Simulation summary

* WPtAg (P4/nmm, no. 129): r²SCAN lowest optical phonon at the zone centre (negative if imaginary) 39.92 cm⁻¹
* B20 CoSi (P213), -2.4% uniaxial strain along [110]: GFN1-xTB (tight binding) lowest optical phonon at the zone centre (negative if imaginary) 163.6 cm⁻¹
* LaYRu2Co2B4 (C222, no. 21), uniaxial [100] strain of +0.75%: CHGNet 0.3.0 (machine-learned potential) lowest optical phonon at the zone centre (negative if imaginary) 41.51 cm⁻¹
* SnSbAsO6 (P312): r²SCAN lowest optical phonon at the zone centre (negative if imaginary) 46.42 cm⁻¹
* Hf3Mo (Immm, no. 71), using the Ti3Mo cell parameters: r²SCAN lowest optical phonon at the zone centre (negative if imaginary) 35.89 cm⁻¹
* BaSr2MgSi2O8 (P-3m1, no. 164), using the BaCa2MgSi2O8 cell parameters: r²SCAN lowest optical phonon at the zone centre (negative if imaginary) 81.91 cm⁻¹
* Cs2NaGaH6 (Fm-3m, no. 225), using the Cs2NaInH6 cell parameters: GGA-PBEsol lowest optical phonon at the zone centre (negative if imaginary) 68.57 cm⁻¹, birefringence (extraordinary less ordinary index) 0.000
* TiTa2Cr (P4/mmm): GGA-PBEsol lowest optical phonon at the zone centre (negative if imaginary) 73.98 cm⁻¹
* B20 nickel monosilicide: BEEF-vdW lowest optical phonon at the zone centre (negative if imaginary) 115.9 cm⁻¹
* Bi4S3SeTe2 (R3m): r2SCAN+D3(BJ) lowest optical phonon at the zone centre (negative if imaginary) 15.95 cm⁻¹
* Ca2InSn (P4/mmm): HSE lowest optical phonon at the zone centre (negative if imaginary) 42.05 cm⁻¹
* RbGaIn2Cl6 (R3, no. 146): GGA-PBEsol lowest optical phonon at the zone centre (negative if imaginary) 32.92 cm⁻¹, mean electronic relative permittivity 3.620, long-wavelength refractive index (mean over directions) 1.903
* Al3Co4Si4 (I-43m, no. 217): GGA-PBEsol lowest optical phonon at the zone centre (negative if imaginary) -108.0 cm⁻¹
* Sr3BiO (Pm-3m): DFT-LDA lowest optical phonon at the zone centre (negative if imaginary) 82.41 cm⁻¹
* Mg6IrPd2 (P-3m1, no. 164): GGA-PBEsol lowest optical phonon at the zone centre (negative if imaginary) 64.40 cm⁻¹, resistivity from phonons at 300 K (in the basal plane) 9.603 μΩ cm, resistivity from phonons at 300 K (along c) 11.01 μΩ cm, electron-phonon coupling constant λ 0.252, electrons' mean free path at 300 K 16.29 nm
* Sc6YN7 (I4/mmm, no. 139): GGA-PBEsol lowest optical phonon at the zone centre (negative if imaginary) 108.5 cm⁻¹